ordered MgTe0.8Se0.2 (No. 139)
functional: r2SCAN
shear modulus: 35 GPa
Young's modulus: 85 GPa

FeY (No. 166)
functional: r2SCAN
shear modulus: 19 GPa
Young's modulus: 47 GPa

MnRhSi (No. 62)
functional: r2SCAN
shear modulus: 77 GPa
Young's modulus: 197 GPa

AgCs3F6 (No. 139)
functional: r2SCAN
shear modulus: 10 GPa
Young's modulus: 28 GPa

NiSbZr (No. 62)
functional: r2SCAN
shear modulus: 59 GPa
Young's modulus: 156 GPa

BeCs2O2 (No. 14)
functional: r2SCAN
shear modulus: 7 GPa
Young's modulus: 20 GPa

FeSi-type CoSi
functional: r2SCAN
shear modulus: 132 GPa
Young's modulus: 337 GPa

rocksalt ScSe
functional: r2SCAN+rVV10
shear modulus: 46 GPa
Young's modulus: 118 GPa

Nb2C (Pnma)
functional: r2SCAN
shear modulus: 127 GPa
Young's modulus: 323 GPa

NiAs-type NiTe (P63/mmc)
functional: r2SCAN
shear modulus: 35 GPa
Young's modulus: 85 GPa

B2C2Ca (No. 140)
functional: r2SCAN+rVV10
shear modulus: 105 GPa
Young's modulus: 254 GPa

AlI3O9 (No. 173)
functional: r2SCAN
shear modulus: 24 GPa
Young's modulus: 61 GPa

C2F6 (No. 12)
functional: r2SCAN+D4
shear modulus: 4 GPa
Young's modulus: 10 GPa

LaSi6Th2 (No. 191)
functional: r2SCAN
shear modulus: 49 GPa
Young's modulus: 126 GPa

Ir4Mn (No. 87)
functional: r2SCAN
shear modulus: 180 GPa
Young's modulus: 449 GPa

Ge2MnSe4 (No. 62)
functional: r2SCAN+rVV10
shear modulus: 15 GPa
Young's modulus: 40 GPa

Al2FeNi3 (No. 164)
functional: r2SCAN
shear modulus: 51 GPa
Young's modulus: 139 GPa

orthorhombic TiNiSi (Pnma)
functional: r2SCAN
shear modulus: 115 GPa
Young's modulus: 286 GPa

face-centered cubic Ni
functional: r2SCAN
shear modulus: 108 GPa
Young's modulus: 279 GPa
experiment: shear modulus = 76 GPa (electroformed), Young's modulus = 200 GPa (fcc, 298 K)

TiS2 (P-3m1)
functional: r2SCAN
shear modulus: 23 GPa
Young's modulus: 56 GPa

BeMgTe2 (No. 33)
functional: r2SCAN
shear modulus: 23 GPa
Young's modulus: 58 GPa

LaNNi (No. 131)
functional: r2SCAN
shear modulus: 47 GPa
Young's modulus: 126 GPa

CuLaNb2O7 (No. 123)
functional: r2SCAN
shear modulus: 28 GPa
Young's modulus: 79 GPa

Bi2O2(SO4) (C2/c)
functional: r2SCAN
shear modulus: 40 GPa
Young's modulus: 106 GPa

TcSi (P213)
functional: r2SCAN
shear modulus: 107 GPa
Young's modulus: 280 GPa

Be3Se4Zn (No. 121)
functional: r2SCAN
shear modulus: 48 GPa
Young's modulus: 119 GPa

Fe5Si3Zr (No. 11)
functional: r2SCAN
shear modulus: 92 GPa
Young's modulus: 233 GPa

Mn2O3 (Pbca)
functional: r2SCAN+U
shear modulus: 53 GPa
Young's modulus: 143 GPa

AlAu2Pr (No. 62)
functional: r2SCAN
shear modulus: 29 GPa
Young's modulus: 78 GPa

Al3Mn (No. 2)
functional: r2SCAN
shear modulus: 46 GPa
Young's modulus: 116 GPa

LiSbZn (No. 216)
functional: r2SCAN
shear modulus: 32 GPa
Young's modulus: 78 GPa

VMn (Pm-3m)
functional: r2SCAN
shear modulus: 81 GPa
Young's modulus: 187 GPa